Crystal; System; Functional; Result
gaseous ScBr2(NH2)⁺; doublet, cation of: amidodibromoscandium; ωB97X-D3(BJ); "maximum Hirshfeld Nα − Nβ on one Br atom 0.13; Hirshfeld spin population of the amido group 0.86"
gaseous GaBr2I⁺; doublet, cation of: dibromoiodogallium; ωB97X-D3(BJ); "maximum Hirshfeld Nα − Nβ on one Br atom 0.30; Hirshfeld spin on I 0.70"
gaseous PtBr2(CO)⁻; doublet, anion of: dibromo(carbonyl)platinum; ωB97X-D3(BJ); "maximum Hirshfeld Nα − Nβ on one Br atom 0.24; carbonyl ligand Hirshfeld spin population 0.06"